r2SCAN+rVV10//rev-vdW-DF2 gives Ru(PhEt)(chd) adsorbed on Ru(10-15) precovered with 5.9 O per nm² (1.69 nm² cell, PhEt: ethylbenzene, chd: 1,3-cyclohexadiene) (remark: the same calculation in rev-vdW-DF2 missed its lab check on clean surfaces; a bond is so stretched that an adsorbate may be little more than its pieces; the layer rearranges into a higher form than its reference, and a lower one may exist; the search may have missed a lower arrangement of the layer) an adsorption energy, with more negative values meaning stronger binding of -3.80 eV.